Computed values

Task: estimate the r²SCAN result for Ti<sub>2</sub>MnIr<sub>2</sub>NiAl<sub>2</sub> (P-4m2, no. 115).
Answer: lattice constant a 4.210 angstrom and cell length c 6.033 angstrom

Task: estimate the HSE result for the ordered In<sub>0.5</sub>Al<sub>0.5</sub>Se(100) surface (I4/mcm, no. 140) (film thickness 8.1 Å) (remark: doubtful: it includes the strain energy of another functional's geometry).
Answer: γ<sub>surf</sub> 0.07 J m⁻²

Task: estimate the HSE result for Ba<sub>2</sub>NbN<sub>3</sub> (C2/c, no. 15).
Answer: cell volume per atom 20.1 Å3/atom

Task: estimate the PBE0-1/3 result for α-TcCl<sub>3</sub> (remark: doubtful: the cells may be in different spin or electronic states, so their differences needn't come from the stated change).
Answer: calculated largest eigenvalue gap in the neighborhood of the Fermi level 2.394 eV and calculated electronic gap between occupied and empty levels 2.394 eV

Q: What does GGA-PBEsol give for Ge-site Re in beta-MoGe<sub>2</sub> (site fraction 1/18)?
A: The ΔE<sub>sub</sub> is 3.00 eV.

Task: estimate the r2SCAN+SOC result for PdAu<sub>4</sub>Ag<sub>4</sub> (I4/mmm, no. 139).
Answer: calculated E<sub>gap</sub> 0.00 eV

Q: What does GGA-PBEsol give for N-site O (site 3 of 6) in Ta<sub>5</sub>W<sub>2</sub>CN<sub>6</sub> (P3m1, no. 156) (4.17% O doping)?
A: The D(E) averaged from about 0.4 eV below to about 0.4 eV above E<sub>F</sub> is 0.303 states/eV per atom.

Q: What does DFT-LDA give for Cu<sub>5</sub>In (Cmmm, no. 65)?
A: The D(E) averaged from about 0.2 eV below to about 0.2 eV above E<sub>F</sub> is 0.313 states/eV per atom.

Q: What does HSE give for the Ga<sub>3</sub>NPAs(100) surface (Imm2, no. 44) (film thickness 5.5 Å)?
A: The VBM depth below vacuum is 5.05 eV.

Q: What does DFT-LDA give for a neutral Se interstitial in La2AsSe (P4/mmm) (32-atom cell, from the pure elements) (remark: doubtful: it includes the strain energy of another functional's geometry)?
A: The energy of formation is 0.54 eV.

Q: What does PBEsol+SOC give for vanadium-site Cr in Ta<sub>2</sub>VSi<sub>2</sub> (P4/mbm, no. 127) (site fraction 1/6)?
A: The maximum on-site orbital magnetic moment (absolute value) is 0.078 μ_B.

Task: estimate the r²SCAN result for a neutral Pd-on-vanadium antisite defect (site 2 of 7) in V<sub>13</sub>Pd<sub>3</sub> (Amm2, no. 38) (32-atom host supercell).
Answer: D(E) averaged from about 0.4 eV below to about 0.4 eV above E<sub>F</sub> 0.939 states/eV per atom

Q: What does HISS give for a neutral native Cu interstitial in Cu<sub>4</sub>MnSe<sub>4</sub> (I-42m, no. 121) (36-atom host supercell)?
A: The net spin magnetic moment per cell is 13.14 μ_B and the largest on-site spin moment is 4.263 μ_B.

Q: What does SevenNet-0 (machine-learned potential) give for LaCoC (P21/c)?
A: The formation energy per atom is -0.27 eV per atom.

Task: estimate the r²SCAN result for the (110) surface of MgNi2Ga (P4/mmm) (6.2 Å film).
Answer: WF 4.48 eV

Q: What does GGA-PBEsol give for the Ir<sub>2</sub>Pt(100) surface (I4/mmm, no. 139) (film thickness 8.2 Å)?
A: The γ<sub>surf</sub> is 2.91 J m⁻².